Calculated properties

r²SCAN+rVV10 gives the reaction Hthd → C11H19O2* + H* (in which further bonds part too; Hthd = 2,2,6,6-tetramethyl-3,5-heptanedione (enol)) on bare W(110) (1.48 nm² cell) an atoms-in-molecules (AIM) charge of the reacting W atom at the transition state of 0.31 e, an atoms-in-molecules (AIM) charge of the reacting C atom at the transition state of -0.25 e and an atoms-in-molecules (AIM) charge of the reacting H atom at the transition state of -0.17 e.